According to r2SCAN meta-GGA, Mn migration by the interstitial mechanism in HfO2 (Pca21) (path: the lowest for long-range travel along one line, charge +3) (remark: depends on the cell's size; the supercell may bias an open shell's anisotropy; not checked against measurements) has a lowest eigenvalue of the saddle-point elastic dipole tensor relative to the orientation-averaged ground state (positive for lattice expansion) of -9.8 eV, a second-largest eigenvalue of the migration dipole tensor P$_{sad}$ − ⟨P$_{gs}$⟩, ground state averaged over its orientations, positive sign for dilation of 4.0 eV and a largest eigenvalue of ΔP$_{ij}$ = P$_{ij}$(saddle) − ⟨P$_{ij}$(ground state)⟩ averaged over orientations (positive for lattice expansion) of 33.3 eV.
According to r2SCAN meta-GGA, cleavage fracture on (100) planes in MgF$_2$ (P4$_2$/mnm, tetragonal) (rutile-type structure) (remark: this method missed its lab check; leaves out plastic flow and lattice trapping) has a minimum Griffith mode-I fracture toughness over crack-front directions of 0.493 MPa m^0.5 and a mode I critical stress intensity factor from the Griffith criterion, maximized over crack-front directions of 0.505 MPa m^0.5.
At the r2SCAN+rVV10 level, a substrate-free Hf$_{0.5}$Zr$_{0.5}$O$_2$ film 3 cation layers thick, cut parallel to the (100) plane of the tetragonal P42/nmc crystal (indexed on a 3.6 × 3.6 × 5.2 Å cell, Hf and Zr in alternate planes, bare) (remark: this method missed its lab check; the film left that phase as it relaxed, and what it became depends on the search) shows a (d_1,2 − d$_{bulk}$)/d$_{bulk}$ for cation planes numbered from the face with higher E$_{vac}$ of -8.0 % and a (d_2,3 − d$_{bulk}$)/d$_{bulk}$ for cation planes numbered from the face with higher E$_{vac}$ of -7.1 %.
According to a collision-limit estimate on PBE0-D3(BJ) with Lindemann falloff, the gas-phase reaction CH3Cl → CH3 + Cl (remark: not checked against measurements) has a decadic logarithm of the maximum rate coefficient in s⁻¹ at 300 °C in 100 Pa of N$_2$ of -18.8.
According to RPBE ΔSCF on r2SCAN+rVV10 geometries, a Cl atom (bonded to 3 Mo of the surface; one of 2 alike) of reacted Si2Cl6 (split into Cl4Si2 (on O) and 2 × Cl (on Mo)) on Mo(110) surface with a 1/2 ML (2×1) oxygen overlayer in threefold sites (coverage 0.89 per nm²) (remark: its lab check passed, but had no case like this; other products may be lower) has a Cl 2p3/2 core-level binding energy relative to E$_F$ (calibrated against one experimental peak) of 198.90 eV.
At the HSE06 ΔSCF on r2SCAN+rVV10 geometries level, a Si atom (bonded to 2 H and 2 N) of gaseous bis(dimethylamino)silane (SiH2(NMe2)2) (isolated molecule) shows a Si 2p3/2 binding energy (referenced to the vacuum level, calibrated to one measured line) of 106.38 eV and an E$_B$(Si 2p3/2) − E$_B$(Si 2p3/2 of Si bonded to 4 H in gas-phase SiH$_4$) of -0.72 eV.
According to ωB97X-D3(BJ), the gas-phase reaction MoOCl4 + Si(OOH)(OSiH3)3 → MoO(OOSi(OSiH3)3)Cl3 + HCl (second reactant: a molecular model of a hydroperoxide; surface modeled: silica) (remark: the new group bends back onto the metal, which a surface may not allow) has a ΔS$_r$(T = 298 K, P = 1 bar) of -70.8 J/(mol K) and a ΔZPE_rxn of -8.4 kJ mol⁻¹.
According to HSE06 hybrid DFT, Al on Si's site next to a vacancy of C in 4H-SiC (P63mc) (4H polytype, charge -2, spin 1/2, on the hexagonal site of Si and the quasi-cubic site of C, about Cs symmetry, nucleus: Si with 4 C at 1.87 to 1.90 Å, 3.13 Å from the atom with the most spin, mean of 2 alike) (remark: rough, as it's sensitive to the k-mesh; the isotropic part lacks core polarization) has an eigenvalue of A(²⁹Si) closest to zero of -7.39 MHz, a ²⁹Si A-tensor principal component of second-largest magnitude of -7.92 MHz and a ²⁹Si principal hyperfine coupling constant of largest magnitude of -14.7 MHz.
At the HSE06 on r2SCAN geometries level, an In atom (bonded to 5 O; 2.72 Å from the defect) at interstitial H (charge -1; as a hydroxyl; nearest metals Zn at 2.5 Å, In at 2.7 Å, In at 2.7 Å, Ga at 2.9 Å and Ga at 3.6 Å) in InGaZnO$_4$ in a low-density amorphous state at 4.75 g/cm³ (remark: such values missed their lab check, which had only other elements; a learned potential made the glass; it may ionize in a larger cell; metals trap two of the electrons, and in HSE06 such forms are almost never as stable as charge +1) shows a ¹¹⁵In NMR quadrupolar coupling parameter C_Q of -336 MHz.
At the transition-state theory on rev-vdW-DF2//r2SCAN+rVV10 level, HfCl4 adsorbed on a full inhibitor layer of trimethoxy(propyl)silane (bound by Si(nPr)(OMe)3 → SiC5H13O2* + CH3O*; 1.3 per nm²) on bare TiSi$_2$(001) in the C54 phase (1.57 nm² cell) (remark: not checked against measurements; the slab has a lower form; with estimated vibrations) shows an activation energy for molecular desorption from the Arrhenius equation at 250 °C of 1.09 eV, a base-10 logarithm of the rate constant for desorption of the intact molecule in s⁻¹ at 150 °C of 4.6, a base-10 logarithm of the rate constant for desorption of the intact molecule in s⁻¹ at 250 °C of 7.1 and a base-10 logarithm of the rate constant for desorption of the intact molecule in s⁻¹ at 350 °C of 8.8.
According to DD-RSH-CAM, a boron dopant on an oxygen site in corundum-type Ga$_2$O$_3$ has a r$_{min}$(B–O), charge state q = +5 of 1.43 Å, a boron displacement from the lattice site in the +5 charge state of 2.35 Å, a r$_{min}$(B–O), charge state q = +3 of 1.37 Å, a boron displacement from the lattice site in the +3 charge state of 2.88 Å, a r$_{min}$(B–O), charge state q = +1 of 1.50 Å and a boron displacement from the lattice site in the +1 charge state of 2.47 Å.
According to harmonic transition-state theory on r2SCAN+rVV10//rev-vdW-DF2, the surface reaction CCCCC_ads → CCC_ads + C2_ads at the Al/Co-terminated (110) surface of CoAl (remark: the same calculation in rev-vdW-DF2 missed its lab check on barriers; the energy of spin polarization is rev-vdW-DF2's; the slab's lower magnetic state isn't used) has a log10 of the forward rate constant in s⁻¹ at 200 °C of -1.1, a log10 of the forward rate constant in s⁻¹ at 300 °C of 1.3 and a log10 of the forward rate constant in s⁻¹ at 400 °C of 3.1.
According to HSE06 hybrid DFT, a scandium interstitial in Si (charge 0, spin 3/2, about Td symmetry, nucleus: Si with 4 Si at 2.34 to 2.45 Å and 1 Sc at 2.79 Å, 2.79 Å from the atom with the most spin, mean of 6 alike) (remark: the ground state is unsure; sensitive to the k-mesh; the isotropic part lacks core polarization) has an isotropic HFCC of ²⁹Si of 1.26 MHz and a b(²⁹Si) (A∥ = a + 2b) of -2.53 MHz.
According to PBEsol on HSE06 geometries, a Si vacancy (charge +1; spin moment 1 μB; 4.8 Å into the Si from the interface; nearest its centre are Si at 1.9 Å, Si at 2.0 Å and Si at 2.4 Å) in a stack of atomistic model 3 of SiO$_2$ on the (001) surface of silicon (remark: atoms' shifts narrowly missed their lab check; one small model of the interface) has a defect-induced initial-state ΔE$_B$(Si 2p) for one atom at a distance of 3.7 Å from the defect center of 0.20 eV, a defect-induced initial-state Si 2p binding-energy shift for one atom 3.8 Å from the defect center (3rd highest value among 3 site types at that distance) of 0.13 eV, an initial-state Si 2p binding-energy shift caused by the defect (mean over 2 atoms 3.8 Å from the defect's centre, the 2nd highest in value of 3 sorts there) of 0.21 eV, an initial-state Si 2p binding-energy shift caused by the defect (mean over 2 atoms 3.8 Å from the defect's centre, the highest in value of 3 sorts there) of 0.33 eV, a defect-induced initial-state Si 2p binding-energy shift for one atom 3.9 Å from the defect center (3rd highest value among 3 site types at that distance) of 0.10 eV and a defect-induced Si 2p core-level binding energy shift (initial-state approximation, single atom at 3.9 Å from the defect centre, 2nd highest in value of 3 groups there) of 0.28 eV.
According to CCSD(T)//ωB97X-D3(BJ), the gas-phase reaction H2O + cyclo[OSiH2OSiH2OSiH2] → HOSiH2OSiH2OSiH2OH (second reactant: a molecular model of a siloxane ring of three Si; surface modeled: silica) (remark: not checked against measurements) has an enthalpy barrier at 298 K with respect to the free reactants on the singlet potential energy surface of 110.8 kJ mol⁻¹.
According to r2SCAN-D4//ωB97X-D3(BJ), gaseous ClF2 (name: chlorine difluoride) (remark: not checked against measurements) has an IP_vert of 12.22 eV, an adiabatic ionization potential of 11.08 eV, a vertical electron affinity EA_v of 3.16 eV, an adiabatic electron affinity E$_{ea}$ of 4.42 eV and an anion VDE of 4.70 eV.
At the B2GP-PLYP-D3(BJ)//ωB97X-D3(BJ) level, gaseous GaF2I (name: difluoroiodogallium) (remark: not checked against measurements; probably a little low, as the bonds to iodine come out too short) shows a vertical electron affinity EA_v of 0.63 eV and an anion VDE of 3.04 eV.
According to RPBE//rev-vdW-DF2, Si$_2$Cl$_6$ adsorbed on the Si-terminated Mo$_5$Si$_3$(110) surface (remark: the same calculation in rev-vdW-DF2 missed its lab check) has an energy of adsorption (negative = exothermic) of 0.29 eV and a formation energy E$_f$ with respect to gaseous HCl, SiH$_4$ and H$_2$ of -3.73 eV.
According to RPBE//rev-vdW-DF2, the reaction OH* → H* + O* on Co(0001) (remark: not checked against measurements) has a reaction energy at infinite separation of the adsorbed species of -0.24 eV.
According to DFT-LDA, an SnS-type monolayer of GeSe (at -2% biaxial strain, uniform polarization reversal at fixed lattice) (remark: not checked against measurements) has a FE switching barrier height of 9.12 meV per 4-atom cell.
At the scalar-relativistic r2SCAN level, an isolated B⁰–Os⁰ atom pair (lowest electronic state found, relative to the separate atoms) (remark: not checked against measurements) shows a potential energy of interaction with the atoms 0.5 Å apart of 588.4 eV and a potential energy of interaction with the atoms 0.6 Å apart of 328.0 eV.
According to r2SCAN on HSE06 geometries, a magnesium dopant on a silicon site adjacent to a nitrogen dopant on an oxygen site in alpha-quartz SiO$_2$ (P3$_2$21, trigonal) (charge +1, spin 1, about C1 symmetry) (remark: such values missed their lab check; not corrected for spin contamination) has an electron spin dipole-dipole part of the fine-structure parameter D of 41167 MHz and an unsigned ZFS E value (electron spin dipolar term only) of 349 MHz.
At the HSE06 (partly with r2SCAN force constants) + T-matrix and Boltzmann transport level, silicon on a lattice site in C (Fd$\bar{3}$m, cubic) (neutral, 1e20 defects/cm³) (remark: the same calculation in r2SCAN missed its lab check) shows a lattice thermal conductivity reduction at 300 K of 61 % and a thermal resistivity increment ΔW (300 K) of 0.59 m K/kW.
At the r2SCAN ΔSCF on r2SCAN+rVV10 geometries level, an F atom (bonded to S, and to Rh of the surface; one of 2 alike) of intact adsorbed SF4 on adsorbate-free Rh(111) (coverage 1.01 per nm²) (remark: not checked against measurements) shows a F 1s binding energy plus the adsorbate-free surface's work function, minus the 1s binding energy of F bonded to S in gaseous SF$_4$ at 1.66 Å from its heavy neighbor of -3.72 eV, an initial-state part of the F 1s shift (relative to F bonded to S in gaseous SF4, 1.66 Å from its heavy neighbour, after adding the adsorbate-free surface's work function) of -0.04 eV and a final-state (screening) part of the F 1s shift (relative to F bonded to S in gaseous SF4, 1.66 Å from its heavy neighbour, after adding the adsorbate-free surface's work function) of -3.68 eV.